First-principles data

| Crystal | Space group | Case | Method | Remark | γ_surf [J/m2] |
|---|---|---|---|---|---|
| tetragonal ZnAg2Ca3 | #123 | (101)-oriented surface, film 10.3 angstroms in thickness | HSE06 | doubtful: it includes the strain energy of another functional's geometry | 0.74 |
| orthorhombic ordered Ga0.2Al0.8As0.2Sb0.8 | #44 | (100)-oriented surface, film 4.3 angstroms in thickness | PET-OMat-S (machine-learned potential) | - | 0.44 |
| monoclinic WTa5C6 | #12 | (100)-oriented surface, film 14.1 angstroms in thickness | r2SCAN | - | 3.22 |
| monoclinic ZrInAgTe3 | #11 | (010)-oriented surface, film 4.1 angstroms in thickness | PET-OMat-S (machine-learned potential) | - | 0.19 |
| Pd2Au2Ag3 | C2/m | (110) surface, 3.7 Å film | r2SCAN+SOC | - | 1.45 |
| rhombohedral PdRh2Ru | #166 | (11-20)-oriented surface, film 9.4 angstroms in thickness | HSE06 | doubtful: it includes the strain energy of another functional's geometry | 2.48 |
| trigonal NiPt2PdGe2 | #156 | (11-20)-oriented surface, film 6.0 angstroms in thickness | HISS | doubtful: it includes the strain energy of another functional's geometry | 1.61 |
| tetragonal IrHf2Si2 | #127 | (100)-oriented surface, film 12.4 angstroms in thickness | optPBE-vdW | doubtful: it includes the strain energy of another functional's geometry | 2.01 |
| Zr3Co2PdAl3 | P-62m | (10-10) surface, 18.0 Å film | MACE-MPA-0 (machine-learned potential) | - | 1.95 |
| Sc2NiAl | P4/mmm | (110) surface, 6.8 Å film | SevenNet-0 (machine-learned potential) | - | 1.26 |
| tetragonal In2BaTe4 | #125 | (100)-oriented surface, film 12.7 angstroms in thickness | HSE06 | - | 0.17 |
| monoclinic ordered Cd0.5Hg0.5S0.25Te0.75 | #8 | (010)-oriented surface, film 9.0 angstroms in thickness | r2SCAN+D3(BJ) | doubtful: it includes the strain energy of another functional's geometry | 0.30 |
| hexagonal PbCuY | #186 | (10-10)-oriented surface, film 15.8 angstroms in thickness | HSE06 | doubtful: it includes the strain energy of another functional's geometry | 1.37 |
| cubic GaYF6 | #225 | (001)-oriented surface, film 12.2 angstroms in thickness | r2SCAN+D3(BJ)-ATM | - | 0.78 |
| monoclinic Zr2Sc2N3 | #12 | (001)-oriented surface, film 10.9 angstroms in thickness | r2SCAN+SOC | doubtful: it includes the strain energy of another functional's geometry | 2.08 |
| tetragonal Cu2CaGeSe4 | #121 | (100)-oriented surface, film 15.2 angstroms in thickness | r2SCAN | - | 0.65 |